According to r²SCAN+rVV10, Fr2AgAsCl6 (Fm-3m) has an E_f of -1.48 eV atom⁻¹.
According to MACE-MPA-0 (machine-learned potential), Hf₄W (No. 87) has an E_f of 0.06 eV atom⁻¹.
At the PET-MAD-S 1.6 (machine-learned potential) level, GaInSe2 (R3m) shows an E_f of -0.45 eV atom⁻¹.
At the SevenNet-0 (machine-learned potential) level, B₄Al₃NP₆ (No. 160) shows an E_f of -0.37 eV atom⁻¹.